Calculated properties

rVV10 predicts that the neutral arsenic vacancy in TeAsI (space group P21/m, #11) (supercell of 24 atoms) (remark: doubtful) has a total magnetization of the cell of 0.397 μB and a maximum local spin moment of 0.103 μB.
HSE predicts that neutral selenium on the molybdenum site in Chevrel-phase EuMo6Se8 (supercell of 30 atoms) has a total magnetization of the cell of 14.12 μB and a maximum local spin moment of 6.896 μB.
r²SCAN predicts that the neutral antimony vacancy (site 1 of 2) in B7P4AsSb2 (space group Cm, #8) (supercell of 28 atoms) has a total magnetization of the cell of 1 μB and a maximum local spin moment of 0.282 μB.
rVV10 predicts that a potassium-for-strontium substitution (site 2 of 2) in Sr3Bi2S4Te2 (space group R-3m, #166) (1 in every 9 substituted) (remark: doubtful: it relaxed to a cell whose proportions differ from the given one's by over 8%) has a total magnetization of the cell of 0.547 μB and a maximum local spin moment of 0.119 μB.
r²SCAN predicts that a chlorine-for-carbon substitution in 3C-silicon carbide (1 in every 27 substituted) (remark: doubtful) has a total magnetization of the cell of 0.407 μB and a maximum local spin moment of 0.007 μB.
AK13 predicts that a neutral nitrogen self-interstitial in Ga2AlBN4 (space group P-42m, #111) (supercell of 32 atoms) has a total magnetization of the cell of 1 μB and a maximum local spin moment of 0.539 μB.
r²SCAN predicts that a selenium-for-arsenic substitution in Rb2AsP2 (space group Fmmm, #69) (1 in every 6 substituted) has a total magnetization of the cell of 1 μB and a maximum local spin moment of 0.101 μB.
DD-RSH-CAM gives an antimony-for-polonium substitution in NaLiPo (space group P4/nmm, #129) (1 in every 8 substituted) (remark: doubtful) a total magnetization of the cell of 1 μB and a maximum local spin moment of 0.357 μB.
r²SCAN predicts that Hg substituting for Al (site 4 of 5) in InAl5As4Sb2 (space group P3m1) (1 in 20) (remark: doubtful: the moment doesn't fit the electron count, so bands are partly filled on this k-mesh) has a total magnetization of the cell of 0.556 μB and a maximum local spin moment of 0.050 μB.
TASK predicts that an arsenic-for-selenium substitution (site 3 of 4) in Ga8Te3Se4S (space group P1, #1) (1 in every 8 substituted) (remark: doubtful: the moment doesn't fit the electron count, so bands are partly filled on this k-mesh) has a total magnetization of the cell of 0.556 μB and a maximum local spin moment of 0.055 μB.
r²SCAN predicts that a neutral niobium self-interstitial in Li7NbO6 (space group R3, #146) (supercell of 28 atoms) has a total magnetization of the cell of 1 μB and a maximum local spin moment of 0.951 μB.
r²SCAN gives an arsenic-for-magnesium substitution in wurtzite-derived magnesium germanium nitride (12.5% As doping) a total magnetization of the cell of 1 μB and a maximum local spin moment of 0.235 μB.
GGA-PBEsol gives an arsenic-for-sulfur substitution in CuBSSe (space group I212121, #24) (1 in every 8 substituted) a total magnetization of the cell of 0.926 μB and a maximum local spin moment of 0.119 μB.
r²SCAN+D3(BJ) gives Si substituting for N (next to 3 Mg and 2 Ta) in Mg2TaN3 (space group C2/c) (1 in 24) a total magnetization of the cell of 1 μB and a maximum local spin moment of 0.104 μB.
GGA-PBEsol gives the neutral iodine vacancy (site 1 of 2) in Sr4GeTeI2 (space group P2/m, #10) (supercell of 32 atoms) a total magnetization of the cell of 0.972 μB and a maximum local spin moment of 0.025 μB.
r²SCAN predicts that a zinc-for-gallium substitution in Ga2Si2O7 (space group C2/m, #12) (1 in every 8 substituted) has a total magnetization of the cell of 1 μB and a maximum local spin moment of 0.090 μB.